First-principles data

RhSn2 (Fm-3m), (311) surface, 11.4 Å film by MACE-MPA-0 (machine-learned potential) → surface energy 0.9 J/m²
monoclinic SrV3O8(1 1 0) surface (C2/m, #12), 9.3 Å thick film by DFT (PBEsol) → surface energy 1.0 J/m²
SrIr2Si2 (I4/mmm), (100) surface, 12.3 Å film by HSE06 hybrid DFT (remark: doubtful: it includes the strain energy of another functional's geometry) → surface energy 1.8 J/m²
tetragonal ThNiSi(1 1 0) surface (I4_1md, #109), 4.3 Å thick film by DFT (PBEsol) → surface energy 1.7 J/m²
tetragonal BaCaSb(1 0 1) surface (P4/nmm, #129), 12.9 Å thick film by r2SCAN+SOC → surface energy 0.5 J/m²
orthorhombic CaZn2Sb2(0 1 0) surface (Amm2, #38), 12.9 Å thick film by PET-OMat-S (machine-learned potential) → surface energy 0.4 J/m²
CdZn4S5 (Imm2), (100) surface, 7.7 Å film by r2SCAN+D4 → surface energy 0.6 J/m²
tetragonal BaIrGe(1 0 0) surface (P4/nmm, #129), 4.2 Å thick film by HSE06 hybrid DFT (remark: doubtful: it includes the strain energy of another functional's geometry) → surface energy 0.8 J/m²